Calculated properties

Task: estimate the DFT (r2SCAN) result for Pd8AlSb2 in C2/m, #12.
Answer: volume 16 Å³/atom

Q: What does DFT (r2SCAN) give for Y2Zn3Ge in Fmmm, #69?
A: The V_zz(Ge) is 0.82 ×10²¹ V/m², the electric field gradient asymmetry η at the germanium nucleus is 0.18, the magnitude of the Ge quadrupole coupling constant is 3.87 MHz and the frequency of the uppermost Ge NQR line is 0.644 MHz.

Task: estimate the r2SCAN+rVV10 result for KPbDyBr6 in P-31c, #163.
Answer: volume 37 Å³/atom

Task: estimate the DFT (r2SCAN) result for ordered Mg0.2Zn0.8Ni in P4/mmm, #123.
Answer: density of states at the Fermi level 0.30 per eV per atom